DFT results

r²SCAN + SOC run on Rb2ZnO2 in P21/c finished: valence spin splitting = 0.00 meV, valence spin splitting coefficient α = 0.00 eV Å, conduction spin splitting = 0.00 meV, conduction spin splitting coefficient α = 0.00 eV Å
r²SCAN + SOC run on Rb₂BeTe₂ in Ibam, no. 72 finished: valence spin splitting = 0.00 meV, valence spin splitting coefficient α = 0.00 eV Å, conduction spin splitting = 0.00 meV, conduction spin splitting coefficient α = 0.00 eV Å
r²SCAN + SOC run on RbLa₂AgS₄ in Cmcm, no. 63 finished: valence spin splitting = 0.00 meV, valence spin splitting coefficient α = 0.00 eV Å, conduction spin splitting = 0.00 meV, conduction spin splitting coefficient α = 0.00 eV Å
r²SCAN + SOC run on Mg₂Se₃O₈ in C2/c, no. 15 finished: valence spin splitting = 0.00 meV, valence spin splitting coefficient α = 0.00 eV Å, conduction spin splitting = 0.00 meV, conduction spin splitting coefficient α = 0.00 eV Å
r²SCAN + SOC run on TiSnCl₆ in C2/m, no. 12 finished: valence spin splitting = 0.00 meV, valence spin splitting coefficient α = 0.00 eV Å, conduction spin splitting = 0.00 meV, conduction spin splitting coefficient α = 0.00 eV Å
r²SCAN + SOC run on HgInSCl in R3m finished: valence spin splitting = 5 meV, conduction spin splitting = 7 meV, conduction spin splitting coefficient α = 0.19 eV Å
r²SCAN + SOC run on Sb₂TeSe₂ in Pnma, no. 62 finished: valence spin splitting = 0.00 meV, valence spin splitting coefficient α = 0.00 eV Å, conduction spin splitting = 0.00 meV, conduction spin splitting coefficient α = 0.00 eV Å
r²SCAN + SOC run on NaMg₂(SeO₃)₂(OH) in Pnma, no. 62 finished: valence spin splitting = 0.00 meV, valence spin splitting coefficient α = 0.00 eV Å, conduction spin splitting = 0.00 meV, conduction spin splitting coefficient α = 0.00 eV Å
r²SCAN + SOC run on SrMgBe₂F₈ in C2/m, no. 12 finished: valence spin splitting = 0.00 meV, valence spin splitting coefficient α = 0.00 eV Å, conduction spin splitting = 0.00 meV, conduction spin splitting coefficient α = 0.00 eV Å
r²SCAN + SOC run on Na₂Nb₄O₇(SeO₃)₄ in P1̄, no. 2 finished: valence spin splitting = 0.00 meV, valence spin splitting coefficient α = 0.00 eV Å, conduction spin splitting = 0.00 meV, conduction spin splitting coefficient α = 0.00 eV Å
r²SCAN + SOC run on PbBiF₅ in P1, no. 1 finished: valence spin splitting = 19 meV, conduction spin splitting = 470 meV
r²SCAN + SOC run on La3IO8 in Cmcm finished: valence spin splitting = 0.00 meV, valence spin splitting coefficient α = 0.00 eV Å, conduction spin splitting = 0.00 meV, conduction spin splitting coefficient α = 0.00 eV Å
r²SCAN + SOC run on C₄H₄BrCu₃N₆ in P1̄, no. 2 finished: valence spin splitting = 0.00 meV, valence spin splitting coefficient α = 0.00 eV Å, conduction spin splitting = 0.00 meV, conduction spin splitting coefficient α = 0.00 eV Å
r²SCAN + SOC run on Bi2Si3O9 in P63/m finished: valence spin splitting = 0.00 meV, valence spin splitting coefficient α = 0.00 eV Å, conduction spin splitting = 0.00 meV, conduction spin splitting coefficient α = 0.00 eV Å
r²SCAN + SOC run on C₁₄H₁₈ in P2₁/c, no. 14 finished: valence spin splitting = 0.00 meV, valence spin splitting coefficient α = 0.00 eV Å, conduction spin splitting = 0.00 meV, conduction spin splitting coefficient α = 0.00 eV Å
r²SCAN + SOC run on paracostibite CoSbS finished: valence spin splitting = 0.00 meV, valence spin splitting coefficient α = 0.00 eV Å, conduction spin splitting = 0.00 meV, conduction spin splitting coefficient α = 0.00 eV Å
r²SCAN + SOC run on Cs₂CaP₂O₆ in R3̄m, no. 166 finished: valence spin splitting = 0.00 meV, valence spin splitting coefficient α = 0.00 eV Å, conduction spin splitting = 0.00 meV, conduction spin splitting coefficient α = 0.00 eV Å
r²SCAN + SOC run on C7H9NO3 in P212121 finished: valence spin splitting = 0.00 meV, conduction spin splitting = 0.00 meV
r²SCAN + SOC run on KTlCr₂O₈ in P3̄, no. 147 finished: valence spin splitting = 0.00 meV, valence spin splitting coefficient α = 0.00 eV Å, conduction spin splitting = 0.00 meV, conduction spin splitting coefficient α = 0.00 eV Å
r²SCAN + SOC run on HfP₂S₈ in C2/m, no. 12 finished: valence spin splitting = 0.00 meV, valence spin splitting coefficient α = 0.00 eV Å, conduction spin splitting = 0.00 meV, conduction spin splitting coefficient α = 0.00 eV Å
r²SCAN + SOC run on La₅AlSi₂O₁₃ in Pm, no. 6 finished: valence spin splitting = 0.00 meV, conduction spin splitting = 0.00 meV
r²SCAN + SOC run on Cs₂AgNpO₆ in I4/mmm, no. 139 (remark: Its Ag is formally divalent, but has no moment here. Opposed spins weren't tried, and may lie lower and have a far wider gap, so this state and its values may be false) finished: valence spin splitting = 0.00 meV, valence spin splitting coefficient α = 0.00 eV Å, conduction spin splitting = 0.00 meV, conduction spin splitting coefficient α = 0.00 eV Å
r²SCAN + SOC run on AcCd₃P₃ in P6₃/mmc, no. 194 finished: valence spin splitting = 0.00 meV, valence spin splitting coefficient α = 0.00 eV Å, conduction spin splitting = 0.00 meV, conduction spin splitting coefficient α = 0.00 eV Å
r²SCAN + SOC run on Ga₂Se₅ in C2/m, no. 12 finished: valence spin splitting = 0.00 meV, valence spin splitting coefficient α = 0.00 eV Å, conduction spin splitting = 0.00 meV, conduction spin splitting coefficient α = 0.00 eV Å
r²SCAN + SOC run on orthorhombic BaBr₂ finished: valence spin splitting = 0.00 meV, valence spin splitting coefficient α = 0.00 eV Å, conduction spin splitting = 0.00 meV, conduction spin splitting coefficient α = 0.00 eV Å
r²SCAN + SOC run on Rb₂NaAl₂(PO₄)₃ in P2₁/c, no. 14 finished: valence spin splitting = 0.00 meV, valence spin splitting coefficient α = 0.00 eV Å, conduction spin splitting = 0.00 meV, conduction spin splitting coefficient α = 0.00 eV Å
r²SCAN + SOC run on NaCuZrTe₃ in Pnma, no. 62 finished: valence spin splitting = 0.00 meV, valence spin splitting coefficient α = 0.00 eV Å, conduction spin splitting = 0.00 meV, conduction spin splitting coefficient α = 0.00 eV Å
r²SCAN + SOC run on Ba₃Sr₄(BO₃)₃F₅ in P6₃mc, no. 186 finished: valence spin splitting = 0.00 meV, conduction spin splitting = 0.00 meV
r²SCAN + SOC run on C2H3ClOS in Pnma finished: valence spin splitting = 0.00 meV, valence spin splitting coefficient α = 0.00 eV Å, conduction spin splitting = 0.00 meV, conduction spin splitting coefficient α = 0.00 eV Å
r²SCAN + SOC run on Mg₂HgZnS₄ in I4̄2m, no. 121 finished: valence spin splitting = 2 meV, valence spin splitting coefficient α = 0.14 eV Å, conduction spin splitting = 0.00 meV
r²SCAN + SOC run on Fr2LiF3 in C2/m finished: valence spin splitting = 0.00 meV, valence spin splitting coefficient α = 0.00 eV Å, conduction spin splitting = 0.00 meV, conduction spin splitting coefficient α = 0.00 eV Å
r²SCAN + SOC run on Fr₂GeS₃ in C2/m, no. 12 finished: valence spin splitting = 0.00 meV, valence spin splitting coefficient α = 0.00 eV Å, conduction spin splitting = 0.00 meV, conduction spin splitting coefficient α = 0.00 eV Å